* Ru (0001), bare, RuO4 adsorbed on a full inhibitor layer of 2,2,6,6-tetramethyl-3,5-heptanedione (enol) (bound by Hthd → C11H19O2* + ½ H2; 1.9 per nm²), 1.57 nm² cell: r²SCAN+rVV10 (remark: the adsorbed precursor is ionized, so this holds only at about one per cell) nearest-neighbour distance from the molecule's O to inhibitor H 2.41 Å, height of the precursor Ru atom above the topmost heavy atom of the undisturbed layer 1.4 Å, adsorbate net charge from Bader analysis -0.55 e
* bare Cu(111), RuO4 adsorbed on a full inhibitor layer of methanethiol (bound by MeSH → CH3S* + ½ H2; 6.1 per nm²), 1.48 nm² cell: r²SCAN+rVV10 (remark: the adsorbed precursor is ionized, so this holds only at about one per cell) nearest-neighbour distance from the molecule's O to inhibitor H 2.40 Å, height of the precursor Ru atom above the topmost heavy atom of the undisturbed layer 2.3 Å, adsorbate net charge from Bader analysis -0.58 e
* clean (100)-oriented TiN surface, tricarbonyl(1,3-cyclohexadiene)ruthenium adsorbed on a full inhibitor layer of butylphosphonic acid (bound by BuPO3H2 → PC4H10O3* + ½ H2; 5.6 per nm²), 1.78 nm² cell: r²SCAN+rVV10 (remark: its electronic state is in doubt) nearest-neighbour distance from the molecule's O to inhibitor H 2.66 Å, height of the precursor Ru atom above the topmost heavy atom of the undisturbed layer 3.8 Å, adsorbate net charge from Bader analysis -0.01 e